First-principles data

ωB97M-V//ωB97X-D3(BJ) run on gaseous SiCl2(NCMe), name: (acetonitrile)dichlorosilicon finished: Si 3p share of the extra electron's orbital in the fragmented anion = 84 %, Cl 3p share of the extra electron's orbital in the fragmented anion = 13 %, root-mean-square radius of the extra electron's orbital in the fragmented anion = 2.0 Å